DFT results

At the GGA-PBE level, Li₅PCl₂ in P2/m (remark: doubtful) shows a hole mass (harmonic mean over directions) of 1.008 m_e. At the r²SCAN level, the (100) surface of InAlP2 in P-4m2 (14.0 Å film) shows an ionization potential of 5.5 eV.